Calculated properties

Ca$_{2}$YAu$_{3}$ (No. 65) was studied in r²SCAN, where its wavelength (dip in reflectance) equals 500 nm and its reflectance (dip in reflectance) equals 27 %.
Within r²SCAN, HfCoNiPt (No. 47) is found to have a unscreened plasma energy of free electrons of 3.22 eV, a least unscreened plasma energy over polarisations of 2.95 eV, a lowest plasmon of 15.60 eV, a sunlight absorbed by an opaque piece of 44 %, a daylight through a 10 nm film of 10 % and a width of hyperbolic range of 0.00 eV.